First-principles data

- ordered In₀.₈Ga₀.₂Br (I4/m): r²SCAN+rVV10 computed E_g 1.51 eV